* CrRu2ZnGa (P4/mmm), 1:1 superlattice: AM05 DOS near EF (about ±0.4 eV) 0.611 states/eV per atom, near-EF spin polarization 47.96 %, highest spin magnetic moment among all atomic sites 1.578 μB
* Cs2SnGeCl2Br4 (Cm), 2 + 2 superlattice: GGA-PBEsol (remark: doubtful: differences from other cells or methods may come from unequal k-meshes, smearings or other settings) crystal density 3.960 g cm⁻³, mean NN distance 2.851 Å, lattice parameter a 8.142 Å, b lattice parameter 8.042 Å, unit cell dimension c 21.71 Å, β (conventional cell) 90.23 degrees
* Ca2Ag3Ga (R-3m): r²SCAN lattice parameter a 5.712 Å, unit cell dimension c 13.64 Å, crystal density 6.121 g cm⁻³, mean NN distance 2.961 Å, mean bond length at the Ag site for 6-fold coordination 2.840 Å
* MnP-type zirconium monotelluride (Pnma): GGA-PBEsol E_form -0.96 eV/atom
* GeSeS (Pmmn), 4:4 superlattice: r2SCAN+D3(BJ) atomic volume 23.8 Å³/atom
* Sn3Ge3S2Se2Te2 (Pmm2), 1:1 superlattice: r²SCAN crystal density 5.474 g cm⁻³, mean NN distance 2.733 Å, lattice parameter a 4.059 Å, b lattice parameter 5.953 Å, unit cell dimension c 13.20 Å, mean bond length at the Ge site for 6-fold coordination 3.011 Å
* CaMgSbI, sheet: r²SCAN ionization potential 5.43 eV
* Ni2BC (Amm2), 1 + 1 superlattice: HSE atomic volume 7.9 Å³/atom